Computed values

Q: What does r²SCAN give for a Ga atom (bonded to 4 O; 3.97 Å from the defect) at interstitial H (charge -1; as a hydroxyl; nearest metals Ga at 2.3 Å, Ga at 2.5 Å, In at 2.5 Å, Ga at 2.9 Å and In at 3.0 Å) in amorphous ternary oxide containing indium and gallium in a mole ratio of 1 to 2 (remark: not checked against measurements; a learned potential made the glass; metals trap two of the electrons, and in HSE06 such forms are almost never as stable as charge +1; includes a lasting rearrangement of the glass; without the cell's charged background, about 0.2 eV higher per unit of positive charge; with the core hole its sign may differ)?
A: The initial-state Ga 1s binding energy relative to the average for gallium in the defect-free film is -0.04 eV and the Ga 1s binding energy shift in the initial-state approximation, relative to the same atom without the defect is -0.22 eV.

Task: estimate the r²SCAN result for a Ga atom (bonded to 4 O; 3.10 Å from the defect) at interstitial H (charge -1; as a hydroxyl; nearest metals Zn at 2.2 Å, Zn at 2.5 Å, Ga at 2.7 Å, Ga at 2.8 Å and Ga at 3.0 Å) in amorphous ternary oxide containing gallium and zinc in a mole ratio of 1 to 1 (remark: not checked against measurements; a learned potential made the glass; metals trap two of the electrons; without the cell's charged background, about 0.2 eV higher per unit of positive charge; with the core hole its sign may differ).
Answer: initial-state Ga 1s binding energy relative to the average for gallium in the defect-free film -0.20 eV and Ga 1s binding energy shift in the initial-state approximation, relative to the same atom without the defect -0.15 eV

Task: estimate the r²SCAN result for a Ga atom (bonded to 4 O; 3.83 Å from the defect) at interstitial H (charge -1; as a hydroxyl; nearest metals Ga at 2.5 Å, Zn at 2.5 Å, Ga at 2.6 Å, Ga at 2.7 Å and Ga at 2.9 Å) in amorphous Ga-Zn oxide (Ga:Zn = 5:1) (remark: not checked against measurements; a learned potential made the glass; metals trap two of the electrons; without the cell's charged background, about 0.2 eV higher per unit of positive charge; with the core hole its sign may differ).
Answer: initial-state Ga 1s binding energy relative to the average for gallium in the defect-free film -0.29 eV and Ga 1s binding energy shift in the initial-state approximation, relative to the same atom without the defect -0.14 eV

Q: What does r²SCAN give for a Ga atom (bonded to 4 O; 2.83 Å from the defect) at an O vacancy (charge +2; the missing O was bonded to 2 Ga and 1 Zn; nearest metals Zn at 1.9 Å, Ga at 2.5 Å, Ga at 2.8 Å, Ga at 2.8 Å and Ga at 3.2 Å) in amorphous ternary oxide containing gallium and zinc in a mole ratio of 2 to 1 (remark: not checked against measurements; a learned potential made the glass; without the cell's charged background, about 0.2 eV higher per unit of positive charge; with the core hole its sign may differ)?
A: The initial-state Ga 1s binding energy relative to the average for gallium in the defect-free film is 0.29 eV and the Ga 1s binding energy shift in the initial-state approximation, relative to the same atom without the defect is 0.10 eV.